First-principles data

We ran transition-state theory on r²SCAN+rVV10 on MoO2Cl2 adsorbed on a full inhibitor layer of pivalic acid (bound by tBuCOOH + OH* → C5H9O2* + H2O; 2.8 per nm²), less one molecule per cell, on OH-terminated amorphous SiO₂ (4.1 OH nm⁻²) (1.45 nm² supercell, gas pressure 10 Pa) (remark: not checked against measurements; one patch of a glass that a learned potential made; the slab has a lower form; with estimated vibrations) and found that its base-10 logarithm of the equilibrium fractional coverage of the intact adsorbate at 400 °C, without reactions is -9.1.
When H2O adsorbed on a full inhibitor layer of 2,2,6,6-tetramethyl-3,5-heptanedione (enol) (bound by Hthd → C11H19O2* + ½ H2; 1.3 per nm²) on bare W(110) (1.48 nm² cell, gas at 10 Pa) is calculated with transition-state theory on rev-vdW-DF2//r²SCAN+rVV10 (remark: r2SCAN+rVV10 missed its lab check on layers' densities and losses), the base-10 logarithm of the equilibrium fractional coverage of the intact adsorbate at 250 °C, without reactions is -6.5.
When tetrakis(dimethylamido)hafnium adsorbed on a full inhibitor layer of (dimethylamino)trimethylsilane (bound by SiMe3(NMe2) + H* → SiC3H9* + C2H7N; 2.0 per nm²) on β-phase Si₃N₄(0001) covered by 6.0 OH and 6.0 NH per nm² (1.50 nm² supercell, gas pressure 10 Pa) is calculated with transition-state theory on r²SCAN+rVV10 (remark: not checked against measurements; the slab has a lower form; with estimated vibrations), the base-10 logarithm of the equilibrium fractional coverage of the intact adsorbate at 250 °C, without reactions is -10.8.